DFT results

| Compound | Case | Functional | Remark | Result |
|---|---|---|---|---|
| a-BN with sp² hybridization | reaction B-N + HCl → B-Cl + H-N of one molecule with one B-N bond, one bond selected for low E_TS, r = 1.45 Å, CN(attacked B) = 3 N, CN(leaving N) = 3 B, θ(B–N–B) = 112° and 115° relative to the bond | r2SCAN on r2SCAN+rVV10 geometries | the same calculation in r2SCAN+rVV10 missed its lab check on reaction energies; the glass is a bond-switching model; the molecule falls apart with next to no barrier; the attacked bond doesn't fully break | reaction energy relative to the gas-phase molecule and the pristine glass (negative = exothermic) -0.68 eV |
| α-cristobalite SiO2(101) with 4.9 single silanols per nm² | reaction O-SiH2I* + O → O-SiHI* + OH (hydrogen abstraction by a radical; following O-H* + SiH2I2 → O-SiH2I* + HI; the grafted Si is bonded to one O of the surface), 1.63 nm² cell | RPBE//r2SCAN+rVV10 | not checked against measurements; a structure isn't fully relaxed | reaction energy from isolated reactants to adsorbed products (before desorption) -1.16 eV; gaseous product desorption energy 0.28 eV |
| amorphous Si4O5N2 | reaction Si-O + HBr → Si-Br + H-O of one molecule with one Si-O bond, lowest found in a search over such bonds | PBE0-D3(BJ) on r2SCAN+rVV10 geometries | the same calculation in r2SCAN+rVV10 missed its lab check on reaction energies; a learned potential made the glass | reaction energy relative to the gas-phase molecule and the pristine glass (negative = exothermic) -0.49 eV |
| amorphous La2Si2O7 | reaction Si-O + HF → Si-F + H-O of one molecule with one Si-O bond, at one 1.61 Å bond picked as typical, with the attacked Si bonded to 4 O, and the leaving O to 1 Si and 3 La at angles of 94°, 96° and 145° to the bond | rev-vdW-DF2 on r2SCAN+rVV10 geometries | the same calculation in r2SCAN+rVV10 missed its lab check on reaction energies; a learned potential made the glass; other bonds change too; the search is unsure in glasses with a metal; the attacked bond doesn't fully break | reaction energy relative to the gas-phase molecule and the pristine glass (negative = exothermic) 0.63 eV |